Within HSE06, tetragonal LiRbCl2(100) (P4/nmm) (11.8 Å thick film) is found to have an ionization energy of 7.31 eV. Within MGGAC, monoclinic CdSbSe2I(100) (C2/m) (13.5 Å thick film) is found to have an ionization energy of 5.86 eV. The (11-20) surface of TlCoBiCl6 (P312) (13.4 Å film) was studied in PBEsol, where its ionization energy equals 5.51 eV. Within HSE06, a (110)-oriented film of SnCsS3 (thickness ≈ 7 Å, Te substituted for the outermost S) is found to have an ionization energy of 5.53 eV.